First-principles data

OsTe2 (Pa-3), no spin by DFT (r2SCAN) -> shear modulus 98 GPa, Young modulus 239 GPa